Calculations on the aluminum–nitrogen complex (Al_C–N_C) in diamond (C) (charge +1, spin 1/2, about Cs symmetry, nucleus: C with 4 C at 1.50 to 1.56 Å, 1.5 Å from the atom with the most spin, mean of 2 alike) with HSE06 (remark: probably depends on the cell's size) yield a carbon-13 contact hyperfine coupling of -6.28 MHz, a ¹³C anisotropic hyperfine parameter b (A∥ = a + 2b) of 2.13 MHz, a Voronoi atomic spin population ρ of 0.008 electrons, an atomic s spin population ρs (PAW sphere) of -0.001 electrons and an atomic p spin population ρp (PAW sphere) of 0.005 electrons. Calculations on the gallium–gallium complex (Ga_Si–Ga_Si) in 4H-SiC (4H polytype, charge -1, spin 1/2, on the hexagonal site of Si and the hexagonal site of Si, about Cs symmetry, nucleus: C with 2 Si at 1.82 to 1.83 Å and 2 Ga at 2.01 to 2.03 Å, with the most spin) with r2SCAN on HSE06 geometries (remark: in a test radical the isotropic part was over 25% off the all-electron value) yield a carbon-13 contact hyperfine coupling of 43.4 MHz and a ¹³C anisotropic hyperfine parameter b (A∥ = a + 2b) of 29.6 MHz.